Simulation summary

When tetragonal B2C2Y (No. 127) is calculated with r²SCAN, the difference in %R between polarizations (λ = 633 nm) is 22 points, the mean interband contribution to Im ε between 800 and 2500 nm is 7.3, the average 700–1350 nm optical absorption per particle volume for a small spherical nanoparticle in water is 15.3 μm² per μm³ and the average 400–700 nm optical absorption per particle volume for a small spherical nanoparticle in water is 23.9 μm² per μm³.

We ran r²SCAN on Ca9Pd (P-3m1) and found that its difference in %R between polarizations (λ = 633 nm) is 2 points, its mean interband contribution to Im ε between 800 and 2500 nm is 31.7, its average 700–1350 nm optical absorption per particle volume for a small spherical nanoparticle in water is 7.3 μm² per μm³ and its average 400–700 nm optical absorption per particle volume for a small spherical nanoparticle in water is 64.6 μm² per μm³.

We ran r²SCAN on tetragonal BaFS (No. 129) and found that its difference in %R between polarizations (λ = 633 nm) is 83 points, its mean interband contribution to Im ε between 800 and 2500 nm is 0.0, its average 700–1350 nm optical absorption per particle volume for a small spherical nanoparticle in water is 1.8 μm² per μm³ and its average 400–700 nm optical absorption per particle volume for a small spherical nanoparticle in water is 58.5 μm² per μm³.

When rhombohedral CdHf3N16Sc8Zr4 (No. 160) is calculated with r²SCAN, the difference in %R between polarizations (λ = 633 nm) is 3 points and the CIELAB a* − b* is 58.